| compound | symmetry | case | functional | remark | surface formation energy [J/m²] |
|---|---|---|---|---|---|
| NaPaO<sub>3</sub> (sodium protactinium oxide) | #221 | (100) face | DFT (r2SCAN) | - | 0.76 |
| Ba-Rh-Ga compound BaRh<sub>3</sub>Ga<sub>2</sub> | #191 | (30-31) face | DFT (r2SCAN) | - | 1.40 |
| GaAg<sub>2</sub>BS<sub>4</sub> (102) | #82 | - | r²SCAN+rVV10 | - | 0.58 |
| α-Bi2O3 | P21/c | (21-3) surface | DFT (r2SCAN) | - | 0.42 |
| ScCrC<sub>2</sub> (scandium chromium carbide) | #194 | (10-14) face | DFT (r2SCAN) | - | 2.25 |
| InTaS<sub>2</sub> (indium tantalum sulfide) | #187 | (0001) face | DFT (r2SCAN) | - | 0.29 |
| LaSnO | P4/nmm | (101) surface | r²SCAN+rVV10 | - | 0.84 |
| Sc-Ru-Al compound ScRu<sub>2</sub>Al | #123 | (211) face | DFT (r2SCAN) | - | 2.24 |
| Sm<sub>3</sub>GaO<sub>6</sub> (samarium gallium oxide) | #36 | (221) face | DFT (r2SCAN) | may be polar | 1.21 |
| LaIr2Al2 | P4/nmm | (103) surface | DFT (r2SCAN) | - | 1.55 |
| InCuTeS (001) | #24 | - | r²SCAN+rVV10 | - | 0.57 |
| Ba-Zn-Al compound Ba<sub>3</sub>ZnAl<sub>4</sub> | #186 | (0001) face | DFT (r2SCAN) | - | 0.50 |
| Ba<sub>7</sub>SrTi<sub>8</sub>O<sub>24</sub> (barium strontium titanium oxide) | #107 | (211) face | DFT (r2SCAN) | - | 1.09 |
| SnGe3O8 | P3221 | (20-21) surface | DFT (r2SCAN) | - | 0.96 |
| YTaN<sub>2</sub> (yttrium tantalum nitride) | #62 | (110) face | DFT (r2SCAN) | - | 1.81 |
| Ti-Re-Hg compound Ti<sub>2</sub>ReHg | #225 | (100) face | r²SCAN+rVV10 | - | 2.44 |